First-principles data

crystal, symmetry, method, volume [Å³ per atom]
LaAg4Zn2, I4/mmm, r2SCAN, 19.0
monoclinic RuMgSi₂O₆, C2/m, HSE03, 10.7